Within LAK on r2SCAN+rVV10 geometries, 2H-WSe2 (P63/mmc) with 6.25% of the Se atoms replaced by F (2.0×10²¹ cm⁻³) (bulk layered crystal, periodic neutral dopants, undoped r2SCAN+rVV10 lattice, site symmetry m, no SOC) (remark: not checked against measurements; another form is close in energy, and other methods may prefer it; one dopant per cell can't show mixed charge states) is found to have a free carriers per dopant in the host bands of 0.00.
Within PBEsol, a periodically ordered alloy containing 1 Cl_N per 8 N lattice sites in TiN (Fm-3m, No. 225) (neutral Ti8N7Cl cell of symmetry Fm-3m, in tension along [100], other stresses relaxed) is found to have a tensile stress (true) at 15% extension of 27.7 GPa, a tensile stress (true) at 17.5% extension of 27.5 GPa and a tensile stress (true) at 20% extension of 26.9 GPa.
the gas-phase protolysis Co(EtCp)2 + HCOOH → Co(EtCp)(HCOO) + EtCpH (EtCpH: 1-ethylcyclopentadiene) was studied in ωB97M-V//ωB97X-D3(BJ) (remark: this method missed its lab check on activation energies), where its ΔH_act at 298 K (quartet PES, separated reactants as zero) equals 49.1 kJ mol⁻¹.
Within r2SCAN, an O atom (bonded to 3 In and 1 Zn; 2.60 Å from the defect) at interstitial H (charge +1; as a hydroxyl; nearest metals In at 2.7 Å, In at 2.7 Å, In at 2.9 Å, Zn at 3.1 Å and In at 3.1 Å) in amorphous In-Ga-Zn oxide (In:Ga:Zn = 10:1:1) (remark: not checked against measurements; a learned potential made the glass; without the cell's charged background, about 0.2 eV higher per unit of positive charge; with the core hole its sign may differ) is found to have an initial-state contribution to the O 1s binding energy shift from the average over O atoms in the defect-free film of -0.12 eV and an O 1s binding energy shift in the initial-state approximation, relative to the same atom without the defect of 0.04 eV.